Sc on C's site in Si2CN4 (Aea2) was studied in r2SCAN with HSE06 band edges (remark: less sure for a partly filled d or f shell; the carriers may be the host's own; a charge may not be stable; the host's gap may be too narrow; this method missed its lab check), where its transition level above valence band (-1/-2) equals 4.47 eV and its transition level below conduction band (-1/-2) equals 1.31 eV.

A F–Hf defect pair (F_{O}–Hf_{La}) in A-type lanthana (charge-state-specific ground-state geometry) was studied in DD-r2SCAN (remark: not checked against measurements), where its transition level above valence band (+1/-1) equals 5.32 eV, its pressure coefficient of the transition level's height above the valence band (+1/-1) equals 11 meV/GPa and its pressure coefficient of the transition level's depth below the conduction band (+1/-1) equals -8 meV/GPa.

S on Sb's site in free-standing monolayer antimonene (buckled honeycomb) was studied in r2SCAN+rVV10 + SOC (remark: such values missed their lab check), where its transition level above valence band (+1/0) equals 0.11 eV, its transition level below conduction band (+1/0) equals 1.12 eV, its transition level relative to the vacuum level (+1/0) equals -4.69 eV, its transition level above valence band (0/-1) equals 1.04 eV, its transition level below conduction band (0/-1) equals 0.20 eV and its transition level relative to the vacuum level (0/-1) equals -3.77 eV.

Within DFT (r2SCAN), a Hf vacancy (V_{Hf}) in ordered Hf0.5Zr0.5O2 (No. 7) (net spin moment: 1 μB for charge -1, 0 μB for charge -2) (remark: this method missed its lab check) is found to have a transition level above valence band (-1/-2) of 1.11 eV and a transition level below conduction band (-1/-2) of 3.35 eV.

Within DD-r2SCAN, a Pt–F defect pair (Pt_{Si}–F_{i}) in c-silicon (overall spin moment 1 μB when the defect charge is 0, 0 μB when it is -1, metastable arrangement when it is -1) is found to have a transition level above valence band (0/-1) of 0.98 eV and a transition level below conduction band (0/-1) of 0.17 eV.

A Ni interstitial (Ni_{i}) in 3R-indium monoselenide was studied in G₀W₀@r2SCAN + r2SCAN+rVV10 relaxation energies (remark: a lower state may be missing; less sure for a partly filled d or f shell; not converged with the cell's size; not checked against measurements), where its transition level above valence band (+1/0) equals 0.55 eV.

Within HSE06 + a hydrogenic model with r2SCAN's band mass, Sb-site Pb (Pb_{Sb}) in rhombohedral antimony(III) telluride (remark: an unsure finite-size correction; spin-orbit coupling matters here, and is left out; this method missed its lab check) is found to have a transition level above valence band (0/-1) of 0.00 eV and a transition level below conduction band (0/-1) of 0.47 eV.

Within DD-RSH-CAM, an Ag interstitial (Ag_{i}) in cubic scandia (remark: a lower state may be missing; less sure for a partly filled d or f shell; the host's gap may be too wide; this method missed its lab check) is found to have a transition level above valence band (+3/+2) of 1.29 eV, a transition level below conduction band (+3/+2) of 5.99 eV, a transition level above valence band (+2/+1) of 1.62 eV and a transition level below conduction band (+2/+1) of 5.66 eV.

Within DD-RSH-CAM, a B interstitial (B_{i}) in zircon-type ZrSiO4 (remark: a lower state may be missing; this method missed its lab check) is found to have a transition level above valence band (+3/+1) of 5.56 eV, a transition level below conduction band (+3/+1) of 2.43 eV, a transition level above valence band (+1/-1) of 6.11 eV, a transition level below conduction band (+1/-1) of 1.89 eV, a transition level above valence band (-1/-3) of 6.75 eV and a transition level below conduction band (-1/-3) of 1.25 eV.

Zn-site Ru (Ru_{Zn}) in wurtzite zinc oxide (net spin moment: 5 μB for charge +1, 4 μB for charge 0) was studied in HISS (remark: this method missed its lab check), where its transition level above valence band (+1/0) equals 2.54 eV and its transition level below conduction band (+1/0) equals 0.92 eV.

Sn on Zn's site in zinc-blende ZnS (F-43m) was studied in DD-RSH-CAM (remark: a charge may not be stable), where its transition level above valence band (+2/+1) equals 2.14 eV, its transition level below conduction band (+2/+1) equals 1.95 eV, its transition level above valence band (+1/0) equals 2.30 eV and its transition level below conduction band (+1/0) equals 1.80 eV.

Within hybrid DFT (HSE06), Y-site Sn (Sn_{Y}) in cubic yttria (No. 206) (6-coordinate Y site, mean Y–O bond length 2.28 Å, spin-only moments 0 μB (charge +1) and 1 μB (charge 0)) (remark: one charge is never the lowest (negative U)) is found to have a transition level above valence band (+1/0) of 4.47 eV and a transition level below conduction band (+1/0) of 1.19 eV.